Calculated properties

## ordered Si0.25Ge0.75C (P-43m)
B3LYP results
remark: doubtful: it includes the strain energy of another functional's geometry
enthalpy of mixing ΔH_mix from the F-43m end members SiC and GeC: 6.587 meV/atom

## ordered Si0.5Ge0.5C (P-4m2)
AM05 results
enthalpy of mixing ΔH_mix from the F-43m end members SiC and GeC: 7.519 meV/atom